- monoclinic C4H6FO6Tb (C2/m): r2SCAN+rVV10 mean Bader basin volume (Tb) 13.2 Å³, mean Bader basin volume (H) 4.3 Å³, mean Bader basin volume (C) 6.3 Å³, mean Bader basin volume (O) 14.9 Å³, mean Bader basin volume (F) 13.7 Å³
- tetragonal Y2Pd9Zn (P4/mmm): r2SCAN calculated band gap 0.00 eV
- monoclinic ScTi2NbN4 (P2/m): r2SCAN formation energy -1.81 eV per atom
- tetragonal LiBSe2 (I-42d): r2SCAN electron effective mass 0.41 electron masses